First-principles data

Within r²SCAN+rVV10, the band of the antisymmetric N-H stretch of weakly hydrogen-bonded NH2 bonded to Si (one mode per cell) at the reacting site after the step N-H* + HfCl4 → N-HfCl3* + HCl on β-Si3N4(10-10) with 4.5 NH2 and 4.5 NH per nm² (1.3 nm² cell) (remark: such values missed their lab check in r2SCAN+rVV10; the product may have lower forms; rough for a hydrogen-bonded group) is found to have an anharmonic frequency (Morse estimate) of 3346 cm⁻¹.
Within r²SCAN+rVV10, the band of the O-H stretch of hydrogen-bonded OH bonded to Si (one mode per cell) at the reacting site after the step O-H* + O-Si(nPr)Cl2* → (O)2Si(nPr)Cl* + HCl (earlier: Si(nPr)Cl3 binds at O-H and loses Cl as HCl) on amorphous SiO2 with 4.1 OH per nm² (1.5 nm² cell) (remark: such values missed their lab check in r2SCAN+rVV10; one small patch, and a learned potential made the glass; the product may have lower forms; rough for a hydrogen-bonded group) is found to have an anharmonic frequency (Morse estimate) of 3440 cm⁻¹.